[PBEsol] triclinic NiLaO4 in P-1, -2% uniaxial strain along [001]: cell volume per atom = 12.7 Å³ per atom
[SevenNet-0 (machine-learned potential)] orthorhombic RuHf2Si2 in Immm: G_VRH = 41.47 GPa, VRH Young's modulus = 115.4 GPa, νH = 0.392, longitudinal wave speed cL in a polycrystal = 4.747 km s⁻¹, polycrystalline transverse sound velocity = 2.002 km s⁻¹, Debye temperature ΘD from the average sound velocity = 264.7 K